HSE06+SOC run on D024 ZrPt3 (P63/mmc, No. 194) finished: n_i at 300 K = 4.7e+20 cm^-3, n_i at 600 K = 4.9e+20 cm^-3, n_i at 900 K = 5.3e+20 cm^-3
r²SCAN+SOC run on Ag2CdSiTeSe3 (Cm, No. 8) (remark: The undoped crystal's own electrons and holes change the coefficient by 10 μV/K or more up to 10¹⁸ per cm³ at 600 K and up to 10¹⁹ at 900 K, and the second set's often at heavier doping and lower temperature too. Those values, of which some even have their sign reversed, hang on the gap, and on giving electrons and holes the same relaxation time. r2SCAN usually makes a gap too narrow. HSE06 gives these bands a gap of 1.20 eV) finished: n_i at 600 K = 3.4e+16 cm^-3, n_i at 900 K = 6.3e+17 cm^-3
r²SCAN+SOC run on Ag2GaBO4 (I-4, No. 82) (remark: The undoped crystal's own electrons and holes change the coefficient by 10 μV/K or more up to 10¹⁸ per cm³ at 600 K and up to 10¹⁹ at 900 K, and the second set's often at heavier doping and lower temperature too. Those values, of which some even have their sign reversed, hang on the gap, and on giving electrons and holes the same relaxation time. r2SCAN usually makes a gap too narrow. HSE06 gives these bands a gap of 2.03 eV) finished: n_i at 600 K = 4.2e+16 cm^-3, n_i at 900 K = 1.3e+18 cm^-3
r²SCAN+SOC run on ordered HgTe0.75Se0.25 (Pmn21, No. 31) (remark: The undoped crystal's own electrons and holes change the coefficient by 10 μV/K or more up to 10¹⁹ per cm³ at 300 K, up to 10²⁰ at 600 K and up to 10²⁰ at 900 K, and the second set's often at heavier doping and lower temperature too. Those values, of which some even have their sign reversed, hang on the gap, and on giving electrons and holes the same relaxation time. r2SCAN usually makes a gap too narrow. HSE06 gives these bands no gap) finished: n_i at 300 K = 2.2e+18 cm^-3, n_i at 600 K = 7.4e+18 cm^-3, n_i at 900 K = 1.5e+19 cm^-3
HSE06+SOC run on Fe2P-type Pt2Ge (P-62m, No. 189) finished: n_i at 300 K = 2.1e+21 cm^-3, n_i at 600 K = 2.1e+21 cm^-3, n_i at 900 K = 2.2e+21 cm^-3
HSE06+SOC run on Al2GeSe (I-42d, No. 122) finished: n_i at 900 K = 2.1e+15 cm^-3
r²SCAN+SOC run on BaNiC2 (Amm2, No. 38) (remark: The undoped crystal's own electrons and holes change the coefficient by 10 μV/K or more up to 10¹⁸ per cm³ at 300 K, up to 10²⁰ at 600 K and up to 10²⁰ at 900 K, and the second set's often at heavier doping and lower temperature too. Those values, of which some even have their sign reversed, hang on the gap, and on giving electrons and holes the same relaxation time. r2SCAN usually makes a gap too narrow. HSE06 gives these bands a gap of 0.77 eV) finished: n_i at 300 K = 1e+17 cm^-3, n_i at 600 K = 9.6e+18 cm^-3, n_i at 900 K = 5.9e+19 cm^-3
r²SCAN+SOC run on Ir3Ge7 (Im-3m) (remark: The undoped crystal's own electrons and holes change the coefficient by 10 μV/K or more up to 10²¹ per cm³ at 300 K, up to 10²¹ at 600 K and up to 10²¹ at 900 K, and the second set's often at heavier doping and lower temperature too. Those values hang on the overlap, and on giving electrons and holes the same relaxation time. HSE06 gives these bands no gap) finished: n_i at 300 K = 3e+20 cm^-3, n_i at 600 K = 3.8e+20 cm^-3, n_i at 900 K = 5.1e+20 cm^-3
r²SCAN+SOC run on K2CuVSe4 (Fddd, No. 70) (remark: The undoped crystal's own electrons and holes change the coefficient by 10 μV/K or more up to 10¹⁸ per cm³ at 900 K, and the second set's often at heavier doping and lower temperature too. Those values hang on the gap, and on giving electrons and holes the same relaxation time. r2SCAN usually makes a gap too narrow. HSE06 gives these bands a gap of 1.89 eV) finished: n_i at 600 K = 7.3e+15 cm^-3, n_i at 900 K = 5.9e+17 cm^-3
r²SCAN+SOC run on SiAsS (P-1) finished: n_i at 900 K = 1.5e+16 cm^-3
r²SCAN+SOC run on Ge2SiS6 (Ibam, No. 72) finished: n_i at 900 K = 1e+15 cm^-3
HSE06+SOC run on Rh2Se3 (Pbcn, No. 60) finished: n_i at 300 K = 4.4e+17 cm^-3, n_i at 600 K = 8.1e+18 cm^-3, n_i at 900 K = 3.2e+19 cm^-3
r²SCAN+SOC run on Cu3PO4 (P-43m, No. 215) (remark: The undoped crystal's own electrons and holes change the coefficient by 10 μV/K or more up to 10²¹ per cm³ at 300 K, up to 10²¹ at 600 K and up to 10²¹ at 900 K, and the second set's often at heavier doping and lower temperature too. Those values, of which some even have their sign reversed, hang on the overlap, and on giving electrons and holes the same relaxation time. r2SCAN can close a real gap. HSE06 gives these bands a gap of 1.15 eV) finished: n_i at 300 K = 3.6e+20 cm^-3, n_i at 600 K = 4.4e+20 cm^-3, n_i at 900 K = 5.6e+20 cm^-3
r²SCAN+SOC run on Bi2Ge2Te5 (R3m, No. 160) (remark: The undoped crystal's own electrons and holes change the coefficient by 10 μV/K or more up to 10¹⁹ per cm³ at 300 K, up to 10²⁰ at 600 K and up to 10²⁰ at 900 K, and the second set's often at heavier doping and lower temperature too. Those values, of which some even have their sign reversed, hang on the overlap, and on giving electrons and holes the same relaxation time. r2SCAN can close a real gap. HSE06 gives these bands no gap) finished: n_i at 300 K = 2.5e+19 cm^-3, n_i at 600 K = 6.7e+19 cm^-3, n_i at 900 K = 1.3e+20 cm^-3
HSE06+SOC run on AgCd2GaSe4 (Pm, No. 6) finished: n_i at 300 K = 2.7e+18 cm^-3, n_i at 600 K = 1.1e+19 cm^-3, n_i at 900 K = 2.3e+19 cm^-3
HSE06+SOC run on Ag2GeS3 (Cmc21, No. 36) finished: n_i at 900 K = 2.1e+15 cm^-3
r²SCAN+SOC run on Mg2PtSi (P63/mmc) (remark: The undoped crystal's own electrons and holes change the coefficient by 10 μV/K or more up to 10²¹ per cm³ at 300 K, up to 10²¹ at 600 K and up to 10²¹ at 900 K, and the second set's often at heavier doping and lower temperature too. Those values hang on the overlap, and on giving electrons and holes the same relaxation time. HSE06 gives these bands no gap) finished: n_i at 300 K = 3.1e+21 cm^-3, n_i at 600 K = 3.1e+21 cm^-3, n_i at 900 K = 3.2e+21 cm^-3
HSE06+SOC run on Ca3In2As4 (Pnnm, No. 58) finished: n_i at 600 K = 2.4e+15 cm^-3, n_i at 900 K = 9.5e+16 cm^-3
HSE06+SOC run on ScIrSi (Pnma) finished: n_i at 300 K = 2.6e+20 cm^-3, n_i at 600 K = 3.4e+20 cm^-3, n_i at 900 K = 4.5e+20 cm^-3
r²SCAN+SOC run on CaYCuSe3 (Cmcm) finished: n_i at 600 K = 3.5e+14 cm^-3, n_i at 900 K = 4.4e+16 cm^-3
HSE06+SOC run on Y3SbO3 (C2/m, No. 12) finished: n_i at 600 K = 3.3e+16 cm^-3, n_i at 900 K = 1.1e+18 cm^-3
r²SCAN+SOC run on CdGaON (Pca21, No. 29) (remark: The undoped crystal's own electrons and holes change the coefficient by 10 μV/K or more up to 10¹⁸ per cm³ at 900 K, and the second set's often at heavier doping and lower temperature too. Those values hang on the gap, and on giving electrons and holes the same relaxation time. r2SCAN usually makes a gap too narrow. HSE06 gives these bands a gap of 1.64 eV) finished: n_i at 600 K = 8.3e+15 cm^-3, n_i at 900 K = 2.7e+17 cm^-3
HSE06+SOC run on half-Heusler NbIrGe (F-43m) finished: n_i at 900 K = 5.9e+16 cm^-3
HSE06+SOC run on Cu3AsS4 (I-42m, No. 121) finished: n_i at 600 K = 8.1e+16 cm^-3, n_i at 900 K = 1.8e+18 cm^-3